DFT results

delafossite InAgO2; r²SCAN; phonon frequency ω of the mode with the highest Raman intensity 611 cm⁻¹; strongest Raman peak area as % of total spectral area 81; scattering efficiency of the most intense Raman band 46 ×10⁻⁹ per cm per sr; Raman efficiency (total) 57 ×10⁻⁹ per cm per sr; Tr(ε_∞)/3 5.08